Computed values

- clean Co(0001) surface, I atom (bonded to C, and to 2 Co of the surface) of intact adsorbed EtI, θ = 1.19 nm⁻²: r2SCAN+rVV10 (remark: at best metastable, as a reacted form is lower) bond length I-C 2.25 Å, shortest bond length I-Co (to the surface) 2.61 Å, longest bond length I-Co (to the surface) 2.62 Å, height above the adsorbate-free surface's top heavy atom 2.4 Å